How well do first-principles methods describe LaCI (C2/m)?

Band gap
- expt.: 0 eV (a metal, no gap)
- calculated, HSE06: 0.00 eV
- calculated, PBE+D3(BJ): 0.00 eV
- calculated, r²SCAN: 0.00 eV
- calculated, HSE06+D3: 0.00 eV
- calculated, r2SCAN+rVV10: 0.00 eV
- calculated, vdW-DF-cx: 0.00 eV
- calculated, PBE+D3: 0.00 eV